Computed values

r2SCAN meta-GGA gives trigonal AgCuOsCl6 (P-31c) an average partial charge on silver by Bader partitioning of 0.68 e, an average partial charge on copper by Bader partitioning of 0.87 e, an average partial charge on osmium by Bader partitioning of 1.38 e and an average partial charge on chlorine by Bader partitioning of -0.49 e.